thenardite (Na2SO4), +3% biaxial strain in the (001) plane by HSE06@PBE => computed lowest direct band-gap energy E_dir 6.924 eV
ordered Hf0.75Ti0.25W2 in No. 160, +1.6% uniaxial strain along [0001], other dimensions held by DFT-PBE => D(E) averaged from about 0.4 eV below to about 0.4 eV above EF 0.482 states/eV per atom, elastic strain energy 4.878 meV atom⁻¹, σ_uniaxial (tensile > 0) 5.558 GPa
Ge2Sc2Te5 in P-3m1 by DFT (LDA) => electron band mass 0.51 m_0
ZrTiGe2Si2 in F222 by DFT-PBE => heat of formation -0.5 eV/atom
SnGeSi8C10 in No. 6, +5.4% shear strain between [001] and [010] by DFT-PBEsol => harmonic mean of the directional hole effective masses 0.613 m_0, elastic strain energy 13.47 meV atom⁻¹, shearing stress 7.221 GPa
HfSe2, sheet, on the lattice of HfS2 by HSEsol => valence band maximum below the vacuum level 5.8 eV
titanium vanadium oxide TiV3O8 in No. 8, -3.6% biaxial strain in the (001) plane, other dimensions held by DFT-r2SCAN => computed Eg 0.0 eV
InAl3O6 in R-3 by MACE-MPA-0+D3(BJ) (machine-learned potential) => frequency of the lowest Γ-point optical mode (negative values denote imaginary frequencies) 165.9 cm^-1
SnSi2O6 in No. 5, -1.6% biaxial strain in the (001) plane by PET-MAD-S 1.6 (machine-learned potential) => cell volume per atom 14 A^3/atom
GeSi2O6 in C2 by DFT-PBEsol => electron band mass 0.52 m_0
Cd3PBi in No. 67 by PET-OMAD-S (machine-learned potential) => isotropic shear modulus μ (Hill approximation) 6.86 GPa, VRH-averaged elastic modulus E 19.59 GPa
BiSbSTe2 in Pm, +2.25% biaxial strain in the (001) plane by CHGNet 0.3.0 (machine-learned potential) (remark: doubtful: it relaxed to a cell whose proportions differ from the given one's by over 8%) => elastic strain energy 1.892 meV atom⁻¹, mean in-plane stress (negative in compression) 0.350 GPa
Al3P2As in No. 44 by MACE-MPA-0 (machine-learned potential) => frequency of the lowest Γ-point optical mode (negative values denote imaginary frequencies) 115.8 cm^-1
hafnium vanadium nitride Hf2VN3 in No. 10 by DFT-PBEsol => D(E) averaged from about 0.4 eV below to about 0.4 eV above EF 0.432 states/eV per atom, spin polarization around the Fermi energy 18.30 %, highest spin magnetic moment among all atomic sites 1.215 Bohr magnetons
HgZn3S2Se2 in No. 156 by DFT-PBEsol => cell volume per atom 22 A^3/atom
Te in No. 221, at 2 GPa by DFT-PBEsol => computed Eg 0.0 eV [measured: Te (trigonal) at ambient pressure: band gap 0.33 eV (300 K, direct)]